First-principles data

monoclinic hafnium oxide (P2_1/c), complex formed by a hydrogen interstitial and fluorine incorporated on the oxygen sublattice, charge -1, spin 1/2, on the O site with 3 Hf at a mean 2.08 Å, about C1 symmetry, nucleus: Hf with 7 O at 2.05 to 2.26 Å, 3.41 Å from the atom with the most spin
functional: HSE
remark: hardly checked against measurements for such a metal; this charge is never the stable one; the orbital term is left out, and may be large; the isotropic part lacks core polarization
isotropic hyperfine coupling constant of ¹⁷⁷Hf: 25.7 MHz
dipolar ¹⁷⁷Hf hyperfine coupling constant T (A∥ = a_iso + 2T): -0.57 MHz